Computed values

Within r²SCAN+rVV10, the (110) surface of PdCd [P4/mmm] (10.6 Å film) is found to have a density of states within about 0.2 eV of the Fermi energy of 0.329 states/eV per atom.
Within DFT-r2SCAN, the (010) surface of YIr₂B₂ [Fddd, no. 70] (d_slab = 6.9 Å) is found to have a density of states within about 0.2 eV of the Fermi energy of 0.459 states/eV per atom.
The (100) surface of Ni6SiS2 [I4mm] (5.2 Å film) was studied in DFT-PBEsol, where its density of states within about 0.2 eV of the Fermi energy equals 0.853 states/eV per atom.
A (001) thin film of Zr₂ZnC (ca. 9 Å thick, in the ordered crystal's own setting, outermost Zn sites occupied by Hg) was studied in DFT-r2SCAN, where its density of states within about 0.2 eV of the Fermi energy equals 0.512 states/eV per atom.
Ni₈Al [I4/mmm, no. 139] was studied in DFT (LDA), where its density of states within about 0.2 eV of the Fermi energy equals 1.583 states/eV per atom, its spin polarization near E_F equals -38.44 % and its maximum local spin moment equals 0.290 μB.
Within BEEF-vdW, the (001) surface of La₃PAs₂ [Immm, no. 71] (d_slab = 19.3 Å) is found to have a density of states within about 0.2 eV of the Fermi energy of 0.227 states/eV per atom.
Within DFT-PBEsol, the (11-20) surface of Hf₄C₂SbAs [P-6m2, no. 187] (d_slab = 8.4 Å) is found to have a density of states within about 0.2 eV of the Fermi energy of 0.363 states/eV per atom.
Within r²SCAN+D3(BJ)-ATM, the (110) surface of V₂Pd₃ [I4/mmm, no. 139] (d_slab = 3.8 Å) is found to have a density of states within about 0.2 eV of the Fermi energy of 1.156 states/eV per atom.
Within DFT (LDA), the (110) surface of Ta3Cr [P4/mmm] (4.5 Å film) (remark: doubtful) is found to have a density of states within about 0.2 eV of the Fermi energy of 1.524 states/eV per atom.
Within EV93, TiMo₂SiC₄ [P3m1, no. 156] is found to have a density of states within about 0.2 eV of the Fermi energy of 0.247 states/eV per atom.
TiRu₅Al₄ [P4/mmm, no. 123] was studied in DFT-r2SCAN, where its density of states within about 0.2 eV of the Fermi energy equals 0.688 states/eV per atom.
The (110) surface of CaNiIn₄ [Cmcm, no. 63] (d_slab = 12.7 Å) was studied in DFT-PBEsol, where its density of states within about 0.2 eV of the Fermi energy equals 0.475 states/eV per atom.
Ag2CuSnSe4 [I-4] was studied in DFT-HSE06, where its density of states within about 0.2 eV of the Fermi energy equals 0.529 states/eV per atom.
Within PBEsol+SOC, the (100) surface of Sr₂CuFeO₃S [P4/nmm, no. 129] (d_slab = 3.8 Å) is found to have a density of states within about 0.2 eV of the Fermi energy of 0.306 states/eV per atom, a maximum local spin moment of 3.730 μB and a maximum absolute site-resolved orbital moment m_orb of 0.037 μB.
Within DFT (LDA), the (101) surface of CaSc₂Pt₃ [P4/mmm, no. 123] (d_slab = 12.4 Å) (remark: doubtful) is found to have a density of states within about 0.2 eV of the Fermi energy of 0.607 states/eV per atom.
The (010) surface of Ta₃W₂Mo₂ [P-1, no. 2] (d_slab = 6.0 Å) was studied in DFT-r2SCAN, where its density of states within about 0.2 eV of the Fermi energy equals 1.235 states/eV per atom.